Calculated properties

Calculations on a sheet of SnBrI with PBEsol yield a mean distance to the nearest neighbour of 3.039 Å, a height between the outermost atoms of 3.497 Å, a lattice constant a of 4.363 Å and a mean distance from the Sn site to its 6 nearest neighbours of 3.069 Å. With PBEsol, we obtain for MgZnO2 in R-3m (+2% uniaxial strain along [1-100], other dimensions held) a mean distance to the nearest neighbour of 2.120 Å, a shortest distance from O to its first shell of neighbours of 2.111 Å and a longest distance from O to its first shell of neighbours of 2.171 Å. Calculations on a nanosheet of Ti2S2SeTe (using the Zr2S2SeTe cell parameters) with PBE yield a mean distance to the nearest neighbour of 2.544 Å, a height between the outermost atoms of 2.999 Å and a mean distance from the Ti site to its 6 nearest neighbours of 2.609 Å. Calculations on WO3 in P-421m, #113 ((001) in-plane biaxial strain of +2%, no out-of-plane cell relaxation) with PBE yield a mean distance to the nearest neighbour of 1.812 Å, a shortest distance from W to its first shell of neighbours of 1.805 Å and a longest distance from W to its first shell of neighbours of 2.140 Å. Calculations on CaMg7Ge4 in P-43m, #215 (using the CaMg7Si4 cell parameters) with PBE yield a mean distance to the nearest neighbour of 2.780 Å and a mean distance from the Ge site to its 8 nearest neighbours of 2.801 Å. With PBE, we obtain for RbCdGeAs2 in P-1 (-3.6% uniaxial strain along [100], other dimensions held) a mean distance to the nearest neighbour of 2.711 Å, a shortest distance from Cd to its first shell of neighbours of 2.669 Å and a longest distance from Cd to its first shell of neighbours of 3.224 Å. With r2SCAN, we obtain for SrZn2Sb2 in P-3m1, #164 (using the CaZn2Sb2 cell parameters) a mean distance to the nearest neighbour of 2.783 Å and a mean distance from the Sr site to its 6 nearest neighbours of 3.256 Å. With PBE, we obtain for Hf2ZrTi2N5 in Cm (+2.4% biaxial strain in the (010) plane, other dimensions held) a mean distance to the nearest neighbour of 2.224 Å, a shortest distance from N to its first shell of neighbours of 2.207 Å and a longest distance from N to its first shell of neighbours of 2.346 Å.